At the r²SCAN+rVV10 level, tetragonal AgInS2 (110) on a cubic NaF (100) substrate shows a work of separation of 0.277 J/m², a shortest distance across of 2.15 Å and an interface dipole of 1.05 eV.
At the r²SCAN+rVV10 level, Fm-3m Al(100) on P63/mmc Zr2InN(10-10), fit 4 shows a work of separation of 1.53 J/m², a shortest distance across of 2.76 Å and a contact potential of 0.399 eV.
At the r²SCAN+rVV10 level, cubic ZnGa2O4 (111) on an orthorhombic InS (101) substrate shows a work of separation of 1.85 J/m², a shortest distance across of 2.14 Å and an interface dipole of -1.23 eV.
At the r²SCAN+rVV10 level, tetragonal BiOF (001) on a cubic PbS (100) substrate shows a work of separation of 0.425 J/m², a shortest distance across of 2.67 Å and an interface dipole of -0.201 eV.
According to r²SCAN+rVV10, rhombohedral LaAlO3 (10-14) on a cubic BP (110) substrate has a work of separation of 1.97 J/m², a shortest distance across of 1.48 Å and an interface dipole of -1.94 eV.
At the r²SCAN+rVV10 level, SiO2 (001) [P4_12_12] on a rhombohedral Ge4As2Te7 (0001) substrate shows a work of separation of 0.780 J/m², a shortest distance across of 2.27 Å and an interface dipole of 2.64 eV.
According to r²SCAN+rVV10, cubic InP (110) on a Nowotny–Juza LiZnP (110) substrate has a work of separation of 1.57 J/m², a shortest distance across of 2.38 Å and an interface dipole of 0.604 eV.
According to r²SCAN+rVV10, monoclinic ZrSe3 (001) on a hexagonal BN (0001) substrate has a work of separation of 0.314 J/m², a shortest distance across of 3.50 Å and an interface dipole of 0.177 eV.
According to r²SCAN+rVV10, rhombohedral perovskite LaCuO3 (01-12) on a high-temperature BaSiO3 (001) substrate (remark: this method failed a lab check: work of separation) has a work of separation of 1.03 J/m².
According to r²SCAN+rVV10, cubic Sr3SnO (100) on an orthorhombic GeAsSe (001) substrate (remark: this method failed a lab check: work of separation) has a work of separation of 1.45 J/m².
According to r²SCAN+rVV10, TiSi2 (021) [Cmcm] on a body-centered cubic Ta (110) substrate has a work of separation of 4.09 J/m², a shortest distance across of 2.45 Å and a contact potential of 0.0146 eV.
At the r²SCAN+rVV10 level, a bilayer of Sn2Bi2Se5 (remark: this method failed a lab check: work of separation) shows a work of separation of 0.307 J/m².
According to r²SCAN+rVV10, tetragonal Si3Ge (112) [diamond structure (110)] on an orthorhombic CaZrO3 (100) substrate has a work of separation of 1.97 J/m², a shortest distance across of 1.70 Å and an interface dipole of 1.77 eV.
At the r²SCAN+rVV10 level, tetragonal TiSb2 (101) on a rhombohedral RbLaS2 (10-14) substrate (remark: this method failed a lab check: work of separation) shows a work of separation of 0.658 J/m².
According to r²SCAN+rVV10, cubic RbF (100) on a cubic NaCl (100) substrate, lattice match 2 has a work of separation of 0.203 J/m², a shortest distance across of 2.24 Å and an interface dipole of -0.966 eV.
At the r²SCAN+rVV10 level, cubic TmAu (111) on a hexagonal WC (11-20) substrate shows a work of separation of 3.13 J/m², a shortest distance across of 2.31 Å and a contact potential of -2.05 eV.
According to r²SCAN+rVV10, face-centered cubic Pd (111) on a rhombohedral ZrCl2 (0001) substrate (remark: this method failed a lab check: work of separation) has a work of separation of 0.591 J/m².
At the r²SCAN+rVV10 level, tetragonal TiAl3 (001) on an orthorhombic SrBi2Ta2O9 (100) substrate (remark: this method failed a lab check: work of separation) shows a work of separation of 3.72 J/m².
According to r²SCAN+rVV10, rhombohedral AgScO2 (0001) on an orthorhombic AlInN2 (010) [wurtzite (10-10)] substrate has a work of separation of 2.31 J/m², a shortest distance across of 2.11 Å and an interface dipole of -1.01 eV.
At the r²SCAN+rVV10 level, hexagonal SrTa4O11 (11-20) on a tetragonal PtS (100) substrate shows a work of separation of 1.22 J/m², a shortest distance across of 1.97 Å and an interface dipole of -0.485 eV.
According to r²SCAN+rVV10, rhombohedral PtTe (0001) on a trigonal HfTe2 (0001) substrate has a work of separation of 0.445 J/m², a shortest distance across of 3.80 Å and a contact potential of -0.0688 eV.
At the r²SCAN+rVV10 level, I4/mcm Co2B(110) on Pnma TiSi(001) shows a work of separation of 3.96 J/m², a shortest distance across of 2.22 Å and a contact potential of 0.714 eV.
At the r²SCAN+rVV10 level, Ag (111) on top of Ti2N (111) shows a work of separation of 2.09 J/m², a work of adhesion (at most twice the metal's surface energy) of 2.09 J/m², a contact angle of 46.3 degrees and a spacing of 2.40 Å.
At the r²SCAN+rVV10 level, Pm-3m Cu3Au(111) on P6/mmm ScB2(10-11) shows a work of separation of 3.04 J/m², a shortest distance across of 2.11 Å and a contact potential of 1.22 eV.